DFT results

- tetragonal MgHg2Zn2S5 (space group I-4m2): PBEsol B_0 66 GPa
- tetragonal TiPd3Zn2 (space group P4/mmm): MACE-MPA-0 (machine-learned potential) B_0 135 GPa